chalcopyrite cadmium germanium diarsenide, Ag-for-Ge substitution, 1-in-8 replacement
functional: BLYP
remark: doubtful: it includes the strain energy of another functional's geometry
substitutional energy: 1.39 eV

monoclinic Au3Pd8 (space group C2/m), Pt-for-Au substitution (next to 12 Pd), 1-in-9 replacement
functional: MACE-MPA-0 (machine-learned potential)
substitutional energy: 0.13 eV

orthorhombic BiPd3 (space group Pmma), Si-for-Bi substitution (site 2 of 2), 1-in-8 replacement
functional: PBEsol
substitutional energy: -0.42 eV

ordered WSe0.5Te1.5, As-for-Te substitution (site 1 of 3) in a sheet, 1-in-18 replacement
functional: r²SCAN+rVV10
remark: doubtful: it includes the strain energy of another functional's geometry
substitutional energy: 0.88 eV

trigonal PtS3SnTe (space group P3m1), N-for-S substitution (site 2 of 3), 1-in-12 replacement
functional: r²SCAN+rVV10
substitutional energy: 3.65 eV

CaSnO3 (space group Pnma), Bi substituting for Ca, 1 in 8
functional: PBEsol
substitutional energy: 5.44 eV

orthorhombic SeTe5Zn6 (space group Pmm2), Li-for-Zn substitution (site 1 of 4), 1-in-12 replacement
functional: PBEsol
substitutional energy: -0.15 eV

orthorhombic manganese monoselenide (space group Amm2), As-for-Se substitution (5-fold site), 1-in-12 replacement
functional: r²SCAN+rVV10
substitutional energy: 1.69 eV

CaAuGa6 (space group P4/mmm), Cd substituting for Au, 1 in 4
functional: LDA
remark: doubtful: it includes the strain energy of another functional's geometry
substitutional energy: 1.24 eV

In6AsSb5 (space group P1), Cd substituting for In (site 3 of 6), 1 in 18
functional: r²SCAN+SOC
remark: doubtful: it includes the strain energy of another functional's geometry
substitutional energy: 0.60 eV

rhombohedral Ag8LaTe6 (space group R-3), In-for-Ag substitution (7-fold site), 1-in-16 replacement
functional: r²SCAN+rVV10
substitutional energy: -0.74 eV

monoclinic AcNa2SbTe4 (space group P2/m), Bi-for-Te substitution (next to 2 Ac, 3 Na and 1 Sb), 1-in-16 replacement
functional: SCAN+rVV10
remark: doubtful: it includes the strain energy of another functional's geometry
substitutional energy: 2.52 eV

rhombohedral OY3Zr (space group R-3m), W-for-Zr substitution, 1-in-7 replacement
functional: PBEsol
substitutional energy: 1.36 eV

orthorhombic Ge2IrNi3 (space group Pmc2_1), Ga-for-Ge substitution (next to 4 Ir and 5 Ni), 1-in-8 replacement
functional: r²SCAN
substitutional energy: -0.24 eV

tetragonal Au2Nb (space group I4/mmm), Zr-for-Nb substitution, 1-in-9 replacement
functional: r²SCAN+D3(BJ)-ATM
substitutional energy: -1.05 eV

monoclinic N3Nb4Ti2 (space group Cm), Hf-for-Nb substitution (site 3 of 3), 1-in-12 replacement
functional: r²SCAN
substitutional energy: -0.23 eV